compound & case & method & remark & result \\
\hline
amorphous In-Ga-Zn oxide (In:Ga:Zn = 10:1:1) & O atom (bonded to 3 In and 1 Zn; 3.43 Å from the defect) at interstitial H (charge -1; as H on metal; nearest metals In at 1.9 Å, In at 1.9 Å, In at 2.4 Å, Zn at 2.7 Å and In at 3.0 Å) & HSE06 on r²SCAN geometries & such values missed their lab check; a learned potential made the glass; usually not the lowest form at this charge & ¹⁷O quadrupolar coupling constant C_Q 1.47 MHz \\
InGaZnO₄ in the amorphous phase & O atom (bonded to 2 In and 2 Zn at 1.91 to 2.28 Å), non-defective cell, melt-quench realization 6 & LAK on r²SCAN geometries & such values missed their lab check; a learned potential made the glass & ¹⁷O quadrupolar coupling constant C_Q -2.52 MHz \\
amorphous indium gallium zinc oxide with an atomic ratio of In:Ga:Zn = 1:2:1 & O atom (bonded to 2 In and 1 Ga; 3.82 Å from the defect) at interstitial H (charge -1; as a hydroxyl; nearest metals In at 2.6 Å, Ga at 2.6 Å, In at 2.6 Å, Ga at 2.9 Å and Ga at 3.3 Å) & r2SCAN & such values missed their lab check; a learned potential made the glass; metals trap two of the electrons, and in HSE06 such forms are almost never as stable as charge +1; includes a lasting rearrangement of the glass & ¹⁷O quadrupolar coupling constant C_Q 4.91 MHz; quadrupolar asymmetry parameter ηQ 0.38 \\
amorphous In-Ga oxide (In:Ga = 2:1) & O atom (bonded to 3 In and 1 Ga at 1.93 to 2.29 Å) (the higher in coupling of 2 such), defect-free, quenched sample 2 & r2SCAN & such values missed their lab check; a learned potential made the glass & ¹⁷O quadrupolar coupling constant C_Q 1.90 MHz; quadrupolar asymmetry parameter ηQ 0.81 \\
amorphous In-Zn oxide (In:Zn = 1:3) & O atom (bonded to 2 In and 2 Zn; 3.33 Å from the defect) at interstitial H (charge +1; as a hydroxyl; nearest metals Zn at 2.5 Å, Zn at 2.5 Å, Zn at 2.5 Å, Zn at 2.6 Å and Zn at 2.7 Å) & HSE06 on r²SCAN geometries & such values missed their lab check; a learned potential made the glass & ¹⁷O quadrupolar coupling constant C_Q 0.85 MHz \\
amorphous In-Ga oxide (In:Ga = 3:1) & O atom (bonded to 1 In and 2 Ga; 2.72 Å from the defect) at interstitial H (charge -1; as H on metal; nearest metals Ga at 1.5 Å, Ga at 3.0 Å, In at 3.0 Å, Ga at 3.1 Å and Ga at 3.2 Å) & LAK on r²SCAN geometries & such values missed their lab check; a learned potential made the glass; usually not the lowest form at this charge & ¹⁷O quadrupolar coupling constant C_Q 4.07 MHz \\
amorphous indium gallium zinc oxide with an atomic ratio of In:Ga:Zn = 2:1:1 & O atom (bonded to 2 In and 1 Zn at 1.83 to 2.17 Å), non-defective cell, melt-quench realization 1 & r2SCAN & such values missed their lab check; a learned potential made the glass & ¹⁷O quadrupolar coupling constant C_Q 4.76 MHz; quadrupolar asymmetry parameter ηQ 0.24 \\
amorphous indium gallium zinc oxide with an atomic ratio of In:Ga:Zn = 1:1:4 & O atom (bonded to 2 In, 1 Ga and 1 Zn; 2.95 Å from the defect) at an O vacancy (charge 0; the missing O was bonded to 1 In and 3 Zn; nearest metals Zn at 1.5 Å, Zn at 1.7 Å, Zn at 1.8 Å, In at 2.3 Å and Zn at 3.3 Å) & HSE06 on r²SCAN geometries & such values missed their lab check; a learned potential made the glass & ¹⁷O quadrupolar coupling constant C_Q 2.16 MHz \\
amorphous Ga-Zn oxide (Ga:Zn = 1:1) & O atom (bonded to 1 Ga and 3 Zn; 3.55 Å from the defect) at an O vacancy holding two H (charge +2; as one H on metal and a hydroxyl; the missing O was bonded to 2 Ga and 1 Zn; nearest metals Ga at 1.7 Å, Ga at 2.1 Å, Zn at 2.2 Å, Zn at 3.3 Å and Zn at 3.5 Å) & HSE06 on r²SCAN geometries & such values missed their lab check; a learned potential made the glass; the sign means little, as η is near 1 & ¹⁷O quadrupolar coupling constant C_Q 3.34 MHz \\
amorphous In-Ga-Zn oxide (In:Ga:Zn = 3:1:2) & O atom (bonded to 3 Ga; 2.94 Å from the defect) at an O vacancy holding one H (charge +1; as H on metal; the missing O was bonded to 2 In and 1 Ga; nearest metals Ga at 1.8 Å, In at 2.2 Å, In at 2.4 Å, Ga at 3.4 Å and Zn at 3.5 Å) & LAK on r²SCAN geometries & such values missed their lab check; a learned potential made the glass & ¹⁷O quadrupolar coupling constant C_Q 5.74 MHz \\